Relaxed structures from a DFT study of the reaction SiH3* → SiH2* + H* (decomposition of an adsorbed fragment; the group's H moves to a surface Si atom that is bonded to its site) at the two atoms of one dimer (Si-SiH3 and bare Si) on otherwise H-covered 3C-SiC(001)-2×1

They can include metastable forms and reference structures, such as a clean host or a free molecule. Learned potentials proposed many of the starting structures, and made any amorphous part.

A slab (C48H33Si65, net moment 1 μB), relaxed in r2SCAN+rVV10 with the first 48 atoms held:
146
Lattice="12.311 0 0 0 12.311 0 0 0 25" pbc="T T F"
H 1.539 1.739 6
H 4.617 1.739 6
H 7.694 1.739 6
H 10.772 1.739 6
H 1.539 4.416 6
H 4.617 4.416 6
H 7.694 4.416 6
H 10.772 4.416 6
H 1.539 7.895 6
H 4.617 7.895 6
H 7.694 7.895 6
H 10.772 7.895 6
H 1.539 10.572 6
H 4.617 10.572 6
H 7.694 10.572 6
H 10.772 10.572 6
Si 1.539 1.21 7.393
Si 4.617 1.21 7.393
Si 7.694 1.21 7.393
Si 10.772 1.21 7.393
Si 1.539 4.946 7.393
Si 4.617 4.946 7.393
Si 7.694 4.946 7.393
Si 10.772 4.946 7.393
Si 1.539 7.365 7.393
Si 4.617 7.365 7.393
Si 7.694 7.365 7.393
Si 10.772 7.365 7.393
Si 1.539 11.101 7.393
Si 4.617 11.101 7.393
Si 7.694 11.101 7.393
Si 10.772 11.101 7.393
C 0 1.539 8.399
C 3.078 1.539 8.399
C 6.156 1.539 8.399
C 9.233 1.539 8.399
C 0 4.617 8.399
C 3.078 4.617 8.399
C 6.156 4.617 8.399
C 9.233 4.617 8.399
C 0 7.694 8.399
C 3.078 7.694 8.399
C 6.156 7.694 8.399
C 9.233 7.694 8.399
C 0 10.772 8.399
C 3.078 10.772 8.399
C 6.156 10.772 8.399
C 9.233 10.772 8.399
Si 3.09 0 9.526
Si 6.144 0 9.526
Si 9.246 0 9.525
Si 12.3 0 9.526
Si 3.09 3.078 9.457
Si 6.144 3.079 9.458
Si 9.243 3.078 9.457
Si 12.3 3.077 9.454
Si 3.091 6.155 9.527
Si 6.143 6.155 9.528
Si 9.243 6.156 9.527
Si 12.299 6.156 9.524
Si 3.09 9.233 9.457
Si 6.144 9.232 9.458
Si 9.243 9.233 9.457
Si 12.3 9.234 9.454
C 1.539 3.077 10.532
C 7.693 3.081 10.538
C 1.539 9.234 10.532
C 7.693 9.23 10.538
C 1.54 0 10.575
C 4.617 0 10.627
C 7.696 0 10.572
C 10.773 0 10.626
C 4.617 3.08 10.59
C 10.773 3.075 10.582
C 1.538 6.156 10.573
C 4.617 6.155 10.633
C 7.692 6.155 10.58
C 10.772 6.155 10.624
C 4.617 9.231 10.59
C 10.773 9.236 10.582
Si 1.54 1.552 11.623
Si 7.697 1.551 11.62
Si 1.536 4.603 11.619
Si 7.691 4.611 11.635
Si 1.536 7.708 11.619
Si 7.691 7.7 11.636
Si 1.54 10.759 11.623
Si 7.697 10.76 11.62
Si 4.618 1.551 11.717
Si 10.773 1.55 11.715
Si 4.615 4.606 11.725
Si 10.773 4.6 11.707
Si 4.615 7.705 11.725
Si 10.773 7.711 11.708
Si 4.618 10.76 11.717
Si 10.773 10.761 11.715
C 0.021 1.545 12.758
C 3.059 1.546 12.76
C 6.179 1.541 12.754
C 9.215 1.544 12.756
C 0.017 4.608 12.752
C 3.051 4.611 12.76
C 6.171 4.609 12.78
C 9.222 4.603 12.751
C 0.017 7.703 12.752
C 3.051 7.7 12.76
C 6.171 7.702 12.78
C 9.222 7.708 12.752
C 0.02 10.766 12.758
C 3.059 10.765 12.76
C 6.179 10.77 12.754
C 9.215 10.767 12.756
Si 0.348 0 13.788
Si 2.73 0 13.789
Si 6.506 0 13.786
Si 8.888 0 13.787
Si 0.346 3.078 13.803
Si 2.727 3.078 13.806
Si 6.509 3.064 13.806
Si 8.891 3.074 13.803
Si 0.319 6.156 13.781
Si 2.708 6.156 13.781
Si 6.497 6.155 13.833
Si 8.895 6.155 13.78
Si 0.346 9.233 13.802
Si 2.727 9.233 13.806
Si 6.509 9.247 13.806
Si 8.891 9.237 13.803
H 3.438 0 15.095
H 5.794 0 15.089
H 9.597 0 15.092
H 11.95 0 15.093
H 5.798 3.032 15.107
H 3.449 3.082 15.104
H 9.607 3.072 15.103
H 11.939 3.08 15.103
H 3.401 6.156 15.093
H 11.877 6.156 15.067
H 3.449 9.229 15.105
H 9.606 9.24 15.104
H 11.939 9.23 15.102
H 5.798 9.279 15.107
Si 5.799 6.155 16.097
H 5.011 4.951 16.457
H 5.015 7.361 16.457
H 7.044 6.153 16.913
